Computed values

Q: What does transition-state theory on optB88-vdW//r²SCAN+rVV10 give for the reaction [C2H6N]* + AlMe3 → Me* + [C2H6N]AlMe2 (AlMe3 = trimethylaluminium) at a full inhibitor layer of bis(dimethylamino)dimethylsilane (bound by SiMe2(NMe2)2 → SiC4H12N* + C2H6N*; 1.3 per nm²) on W(110) (clean surface) (1.48 nm² cell, gas at 10 Pa) (remark: not checked against measurements; from a constrained structure, not a true saddle; with estimated vibrations)?
A: The log10(k/s⁻¹) from the adsorbed state at 250 °C is 9.8 and the base-10 logarithm of the reactive sticking coefficient, 250 °C is -1.6.

Task: estimate the transition-state theory on rev-vdW-DF2//r²SCAN+rVV10 result for the reaction C3H9Si* + H2 → C3H10Si + H* at a full inhibitor layer of (dimethylamino)trimethylsilane (bound by SiMe3(NMe2) + H* → SiC3H9* + C2H7N; 2.5 per nm²) on amorphous HfO2 with 6.7 OH per nm² (1.19 nm² cell, gas at 10 Pa) (remark: r2SCAN+rVV10 missed its lab check on layers' densities and losses; one patch of a glass that a learned potential made; with estimated vibrations).
Answer: log10(k/s⁻¹) from the adsorbed state at 250 °C -13.3

Task: estimate the transition-state theory on rev-vdW-DF2//r²SCAN+rVV10 result for the reaction N-[C4H8O]* + HfCp(NMe2)3 → N-Hf(C5H5)(NMe2)2* + [C4H8O]NMe2* (HfCp(NMe2)3 = (cyclopentadienyl)tris(dimethylamido)hafnium) at a full inhibitor layer of butanal (bound by butanal → C4H8O*; 0.9 per nm²) on a-Si3N4 surface bearing 4.3 NH2 groups and 4.3 NH groups per nm² (1.16 nm² cell, gas at 10 Pa) (remark: not checked against measurements; a structure isn't fully relaxed; from a constrained structure, not a true saddle; its edge-sharing tetrahedra may be unusually reactive; one patch of a glass that a learned potential made; the slab has a lower form; with estimated vibrations).
Answer: log10(k/s⁻¹) from the adsorbed state at 250 °C -41.2

Task: estimate the transition-state theory on optB88-vdW//r²SCAN+rVV10 result for the reaction Mo(CO)6 → Mo(CO)5* + CO at a full inhibitor layer of HCOOH (bound by HCOOH + OH* → CHO2* + H2O; 4.5 per nm²), less one molecule per cell, on non-crystalline Al2O3 with 7.2 surface OH groups per square nanometer (1.11 nm² cell, gas at 10 Pa) (remark: not checked against measurements; one patch of a glass that a learned potential made; the slab has a lower form; with estimated vibrations).
Answer: log10(k/s⁻¹) from the adsorbed state at 250 °C -1.1

Q: What does transition-state theory on rev-vdW-DF2//r²SCAN+rVV10 give for the reaction O-[C4H12NSi]* + CoCp2 → O-Co(C5H5)* + [C4H12NSi]C5H5 (CoCp2 = bis(cyclopentadienyl)cobalt) at a full inhibitor layer of bis(dimethylamino)dimethylsilane (bound by SiMe2(NMe2)2 + H* → SiC4H12N* + C2H7N; 2.1 per nm²) on non-crystalline SiO2 with 4.1 surface OH groups per square nanometer (1.45 nm² cell, gas at 10 Pa) (remark: not checked against measurements; from a constrained structure, not a true saddle; its electronic state is in doubt; one patch of a glass that a learned potential made; the slab has a lower form; with estimated vibrations)?
A: The log10(k/s⁻¹) from the adsorbed state at 250 °C is -31.7.

Task: estimate the transition-state theory on rev-vdW-DF2//r²SCAN+rVV10 result for the reaction AlMe3 → AlMe2* + Me* (AlMe3 = trimethylaluminium) at a full inhibitor layer of bis(dimethylamino)dimethylsilane (bound by SiMe2(NMe2)2 → SiC6H17N2* + ½ H2; 1.9 per nm²) on bare Ru(0001) (1.57 nm² cell, gas at 10 Pa) (remark: not checked against measurements; from a constrained structure, not a true saddle; the inhibitors move aside, over an unknown barrier; the top may be a constrained point on the way into the layer; with estimated vibrations).
Answer: log10(k/s⁻¹) from the adsorbed state at 250 °C 4.0